Simulation summary

bare ruthenium(0001), reaction [C4H10O3P]H* + Hf(NEtMe)4 → [C4H10O3P]Hf(NEtMe)3* + HNEtMe (Hf(NEtMe)4 = tetrakis(ethylmethylamido)hafnium) at a full inhibitor layer of butylphosphonic acid (bound by BuPO3H2 → PC4H10O3* + ½ H2; 5.7 per nm²), less one molecule per cell,, 1.57 nm² supercell by r²SCAN+rVV10 (remark: not checked against measurements; a chelated product may be lower; a product has no bond to the surface, and might desorb; the reference layer relaxed to a lower form; the separated products may be too high) => reaction energy (from the separated reactants to the separated products) -0.40 eV